| Compound | Symmetry | Case | Theory | Work function [eV] |
|---|---|---|---|---|
| Sc6Mg3O | R-3m | (10-11) surface, ending in O over ScMg2 | r2SCAN | 3.5 |
| AuCuSc2 | #225 | (110) facet, top layer AuCuSc2, then AuCuSc2 | r2SCAN | 3.7 |
| Ba2O4Rh | #139 | (001) facet, top layer O, then Ba | r2SCAN | 2.6 |
| ZnCr3(SO4)6 | R3 | (01-12) surface, ending in O over half a plane of O and O | r2SCAN | 8.1 |
| CrS6Ti2 | #12 | (10-1) facet, top layer S, then S, Cr and S | r2SCAN+rVV10 | 6.2 |
| Al10Mn3 | #194 | (10-11) facet, top layer 3 Al, then 2 Al | r2SCAN | 4.4 |
| Fe3N8Sr8 | #12 | (001) facet, top layer Sr, then N and N | r2SCAN | 2.0 |
| AlCoGa2 | #63 | (010) facet, top layer Al, then 2 Ga | r2SCAN | 4.4 |
| GaNi2Tm6 | #71 | (101) facet, top layer half a layer of Ga, then TmNi | r2SCAN | 3.6 |
| Ba3IrO7 | #127 | (001) facet, top layer half a layer of O, then Ba2O | r2SCAN | 4.6 |
| Co2ErSi2 | #139 | (101) facet, top layer half a layer of Er, then Co | r2SCAN | 3.5 |
| GaLa2Ni4P3 | #115 | (001) facet, top layer half a layer of Ni, then GaP | r2SCAN | 4.5 |
| AuIn2Zr3 | #123 | (001) facet, top layer In, then Zr and In | r2SCAN | 4.1 |
| Au4HfY | #123 | (001) facet, top layer Au, then Y | r2SCAN | 4.7 |
| La5Ge3 | P63/mcm | (10-11) surface, ending in La over Ge | r2SCAN | 2.8 |
| O8Ta3V | #8 | (20-1) facet, top layer TaO, then O | r2SCAN | 4.0 |